Calculated properties

## a rearranged form of bare monoclinic ZrO2(001), after adsorbing 2.8 HBr per nm², 1.07 nm² cell
r2SCAN+rVV10 results
remark: a rebuilt layer, which a real surface needn't reach; from a provisional projection
⟨ICOHP⟩ of intact O–Zr back bonds, before modification, surface O sites taking up 1 added H: -6.40 eV
mean ICOHP of remaining oxygen–zirconium back bonds after the modification at surface O attached to 1 added H: -4.06 eV